Calculated properties

Pr2AuP3 (space group Pnma)
functional: HSE06
remark: 4f levels left out
calculated band gap: 0.00 eV

TaO2At (space group Cmcm)
functional: HSE06
calculated band gap: 0.89 eV

BaRuCl6 (space group C2/c)
functional: HSE06
calculated band gap: 1.95 eV

Rb3NaPa2Te6 (space group C2/m)
functional: HSE06
calculated band gap: 2.53 eV

Na6O(AsO4)Cl (space group F-43m)
functional: HSE06
calculated band gap: 3.65 eV

MgBeSi2As4 (space group I-4)
functional: HSE06
calculated band gap: 1.79 eV

Sr2FeNbO6 (strontium iron niobate) (space group P21/c)
functional: HSE06
calculated band gap: 3.51 eV
lab value: Sr2FeNbO6 (cubic double perovskite, Fm-3m): band gap 2.06 eV

Li2CuCl4 (dilithium tetrachlorocuprate) (space group C2/m)
functional: HSE06
calculated band gap: 2.98 eV

NaPaBrCl4 (space group C2/m)
functional: HSE06
calculated band gap: 3.05 eV

LiCe3S6 (space group Cmc21)
functional: HSE06
calculated band gap: 0.50 eV

K2Hg2TeO6 (space group C2/m)
functional: HSE06
calculated band gap: 1.98 eV

CrPS4 (space group P-1)
functional: HSE06
calculated band gap: 2.33 eV
lab value: CrPS4 (C2): optical gap 2.0 eV (few-layer flake, direct-type Tauc plot, charge-transfer edge, differential reflectance Tauc plot)

Ba2CaAg2CuF14 (space group C2/c)
functional: HSE06
calculated band gap: 0.90 eV

MnScZr2S6 (space group R3)
functional: HSE06
calculated band gap: 0.00 eV

C13H11BrO5 (space group P-1)
functional: HSE06
calculated band gap: 3.31 eV

Sc2AlCrS6 (space group R3)
functional: r2SCAN
calculated band gap: 1.40 eV